First-principles data

When an In atom (bonded to 5 O; 3.58 Å from the defect) at interstitial H (charge -1; as H on metal; nearest metals In at 2.0 Å, In at 2.0 Å, Zn at 2.4 Å, Zn at 2.8 Å and In at 3.6 Å) in amorphous In-Ga-Zn oxide (In:Ga:Zn = 5:1:3) is calculated with r²SCAN (remark: such values missed their lab check, which had only other elements; a learned potential made the glass; usually not the lowest form at this charge), the ¹¹⁵In nuclear quadrupole coupling constant (C_Q) is 230 MHz and the asymmetry parameter η of the electric field gradient tensor is 0.41.
When the aqueous cleavage of the In-P bond of In(OH)2(H2O)-PH2 (a cluster model of InP) by HF (no further explicit waters, etchant at 1 mol/L, an alternative to the lowest path found, a path on which the metal first binds the new group) is calculated with ωB97M-V/SMD//B3LYP-D4 (remark: this method missed its lab check; the metal has fewer neighbors than in many solids, so may react far more easily than its film; the metal may hold too few waters; ωB97M-V's barriers on metals are below measured ones), the maximum Gibbs energy rise from the reactants or any minimum to a later transition state at 25 °C is 106.3 kJ mol⁻¹.
We ran rev-vdW-DF2//r2SCAN+rVV10 on the ligand transfer F* + Si(CH3)3(NMe2) → NMe2* + SiF(CH3)3, which hands NMe2 to a top Al atom (originally bonded to 3 O and 3 F) on fluorinated α-Al2O3(0001), with 15.3 F per nm² (1.37 nm² cell) (remark: r2SCAN+rVV10 missed its lab check on barriers; a higher saddle may lie on the way; a surface atom is also pulled from its site; the product has a lower form) and found that its effective activation energy E_a,eff (largest uphill climb from any state to a later one, desorption included) is 2.51 eV.
We ran LAK ΔSCF on r2SCAN geometries on a Zn atom (with a share of the trapped electrons; neighbours O at 1.94, 2.02 and 2.02 Å; nearest metal In at 2.66 Å; 1.62 Å from the defect) at an O vacancy (charge 0; the missing O was bonded to 1 In, 1 Ga and 2 Zn; nearest metals Zn at 1.6 Å, In at 1.9 Å, Zn at 2.3 Å, Ga at 2.5 Å and Zn at 3.2 Å) in non-crystalline In–Ga–Zn oxide with [In]:[Ga]:[Zn] = 1:1:2 (remark: not checked against measurements; a learned potential made the glass; it may ionize in a larger cell; includes a lasting rearrangement of the glass) and found that its Zn 2p binding energy relative to the average for zinc in the defect-free film is -0.54 eV.
We ran HSE06 on r2SCAN geometries on an O atom (bonded to 3 In and 1 Zn; 2.95 Å from the defect) at an O vacancy holding two H (charge +2; as one H on metal and a hydroxyl; the missing O was bonded to 3 In and 1 Zn; nearest metals Zn at 2.1 Å, In at 2.1 Å, In at 2.2 Å, In at 2.7 Å and Zn at 2.8 Å) in amorphous ternary oxide containing indium and zinc in a mole ratio of 1 to 3 (remark: such values missed their lab check; a learned potential made the glass) and found that its NQCC C_Q for ¹⁷O is -4.31 MHz.
When the gas-phase dissociation Bi(OtBu)3 → Bi(OtBu)2 + OtBu is calculated with r2SCAN-D4//ωB97X-D3(BJ) (remark: not checked against measurements), the D_0 is 2.70 eV.
We ran rev-vdW-DF2 on r2SCAN+rVV10 geometries on single Li atom on suspended single-layer GaSe with one V_Se in the top face (remark: the same calculation in r2SCAN+rVV10 missed its lab check) and found that its relative energy of the permeation transition state (reference: isolated atom) is -0.99 eV and its energy change from an adatom on the pristine sheet to the transition state for crossing the sheet is 0.22 eV.
We ran HSE06 (partly with r2SCAN force constants) + T-matrix and Boltzmann transport on Gd on Si's site in 4H-SiC [P63mc] (4H polytype, quasi-cubic (k) Si site, charge -1, no free-carrier scattering, 1e20 defects/cm³) (remark: the same calculation in r2SCAN missed its lab check on dopants that give free carriers; the defect's scattering is probably a little low; from a small supercell, whose images affect the defect strongly) and found that its phonon thermal conductivity normal to the c-axis at 300 K is 142 W/m·K and its c-axis lattice thermal conductivity κ_L at 300 K is 124 W/m·K.